Simulation summary

r2SCAN+rVV10 gives trigonal Mg3Pd4In2 [P-3m1] a bulk modulus of 110 GPa.
r2SCAN+rVV10 gives the (10-11) surface of BaLa2Te3 [P-3m1] a work function of 2.07 eV.
G0W0@r2SCAN gives trigonal Y2ScN3 [P-3m1] a calculated band gap by G0W0 of 1.08 eV.
HSE06 with spin-orbit coupling where it matters, at 300 K predicts that rhombohedral Cd2In2O5 [R3m] has a density-of-states mass of the electrons in HSE06 of 0.20 mₑ.
HSE06 gives orthorhombic NdPa2O6 [Immm] a volume of 13.6 Å³/atom.
r2SCAN predicts that rhombohedral Ta3C2 [R-3m] has a density of 14.81 g/cm³, a cohesive energy of 8.53 eV/atom and a states at Fermi level of 0.245 per eV per atom.
r2SCAN+rVV10 predicts that PbSb2O6-type calcium metaantimonate has a bulk modulus of 115 GPa.
r2SCAN predicts that the tetragonal LiRh2Si2(211) surface [P4/mbm] has a work function of 4.37 eV.
r2SCAN predicts that the tetragonal Zr2Al(312) surface [I4/mcm] has a work function of 3.84 eV.
PBEsol gives orthorhombic FeCoSi [Pnma] a bulk modulus of 239 GPa.
r2SCAN gives FeCo4Ni4 [I4/mmm] a calculated band gap of 0.00 eV.
r2SCAN predicts that a (11-23) slab of tistarite (dititanium trioxide) has a surface energy of 1.57 J/m2.
r2SCAN gives the orthorhombic La8Ir24Ga15As(021) surface [Cmm2] a surface energy of 1.70 J/m2.
r2SCAN predicts that pyrite-type ruthenium diselenide has a net magnetic moment of 0.00 μB/atom.
the study of adsorption in HSE06+D4 (starting from r2SCAN's structures) predicts that the clinopyroxene SrCoGe2O6(010) surface has an adsorption energy of CO by HSE06+D4 of -0.16 eV, an adsorption energy of H2O by HSE06+D4 of -0.82 eV and an adsorption energy of CO less that of H2O by HSE06+D4 of 0.66 eV.
r2SCAN predicts that the (02-21) surface of Mg2Ni3P [R-3m] (no spin) has a surface energy of 1.60 J/m2.
r2SCAN gives PrPdSnH2 [P63/mmc] (remark: 4f moments left out) a net magnetic moment of 0.00 μB/atom.
r2SCAN gives delafossite LaCuO2 [R-3m] a bulk modulus of 108 GPa. As measured, it has a bulk modulus of 154 GPa (delafossite, powder, 298 K, 3rd-order Birch-Murnaghan fit, high-pressure XRD).
r2SCAN predicts that Y2SiS [Cmcm] has a shear modulus of 60 GPa and a Young's modulus of 149 GPa.
r2SCAN predicts that SrCu3O4 [Cmmm] has a net magnetic moment of 0.00 μB/atom.
r2SCAN predicts that Sc6Ir7Ga16 [Fm-3m] has a bulk modulus of 145 GPa.
HSE06 gives orthorhombic LiCaAs [Pnma] a calculated band gap of 1.80 eV.
r2SCAN gives hexagonal Tb3Mn2C6 [P63/m] a bulk modulus of 142 GPa.
r2SCAN predicts that orthorhombic BaCaPb [Pnma] has a volume of 38.9 Å³/atom.
r2SCAN+rVV10 gives the monoclinic Ca6Al2O(31-1) surface [C2/m] a surface energy of 0.69 J/m2.
r2SCAN gives monoclinic LuScTa2O8 [P2] a bulk modulus of 168 GPa.
r2SCAN gives TaRe [Cmmm] an elongation of the equilibrium shape of 1.02, a flatness of the equilibrium shape of 1.082, a share of the equilibrium shape on its main form of face of 30 %, a mean surface energy of the equilibrium shape of 3.24 J/m², a formation energy of a 5 nm particle of 0.153 eV per atom and a sphericity of the equilibrium shape of 0.96.
DD-RSH-CAM with spin-orbit coupling gives orthorhombic Ge2N3H [Cmc21] a calculated excess of the least direct gap over the band gap by DD-RSH-CAM of 0.22 eV.
RPBE predicts that the (111) surface of L12 Cu3Al [Pm-3m] has an adsorption energy of O by RPBE of 0.09 eV, an adsorption energy of CO by RPBE of -0.38 eV and an adsorption energy of O less that of CO by RPBE of 0.47 eV.
r2SCAN predicts that cubic Mg4Ag3Al [Im-3m] has a density of 5.10 g/cm³, an energy above competing phases of 45 meV/atom, a cohesive energy of 2.52 eV/atom and a states at Fermi level of 0.26 per eV per atom.
r2SCAN gives orthorhombic Ni4B3 a shear modulus of 118 GPa and a Young's modulus of 310 GPa.
HSE06 predicts that orthorhombic vanadium(III) orthophosphate [Cmcm] has a formation energy of -2.58 eV/atom.